Simulation summary

We ran r2SCAN+rVV10 on the reaction Ge2H6(g) → Ge2H5* + H* (dissociative adsorption) at facing atoms of two dimer rows (bare Si and bare Si) on clean Si(001)-(2×1) surface (2.36 nm² supercell) (remark: a state with two lone dangling bonds may have a lower, spin-polarized form) and found that its ΔZPE of reaction from the separated reactants to the product is 0.03 eV.